Relaxed structures from a DFT study of the aqueous cleavage of the Si-N bond of SiF-NH at a corner of the cage Si4(NH)6, whose other corners bear H (a cluster model of silicon nitride) by F⁻; 3 further explicit waters

They can include metastable forms and fragments. Learned potentials proposed many of the starting structures.

An intermediate (2 F, 15 H, 6 N, 3 O and 4 Si atoms, charge -1, singlet), relaxed in B3LYP-D4 in a continuum of water:
30
pbc="F F F"
F -1.259 -2.559 2.165
Si -0.287 -1.672 1.081
N -1.505 -0.441 0.808
Si -1.062 1.237 1.019
N -0.005 1.686 -0.287
Si 1.466 0.787 -0.34
N 2.321 0.852 1.151
Si 1.353 0.386 2.528
N -0.12 1.336 2.484
N 0.911 -1.272 2.285
N 0.912 -0.916 -0.369
F -0.199 -3.029 0.148
O -2.653 -0.918 -1.817
O -0.528 1.594 -3.376
O -0.25 -0.93 -2.887
H -2.339 -0.667 1.357
H -2.268 2.084 1.076
H -0.432 1.818 -1.213
H 2.29 1.119 -1.513
H 2.932 1.66 1.291
H 2.081 0.597 3.791
H 0.009 2.295 2.82
H 0.704 -1.735 3.172
H 1.717 -1.552 -0.374
H -2.354 -0.734 -0.899
H -1.774 -0.968 -2.308
H -0.382 0.59 -3.244
H 0.339 1.944 -3.623
H 0.437 -1.061 -1.304
H -0.055 -1.529 -3.621
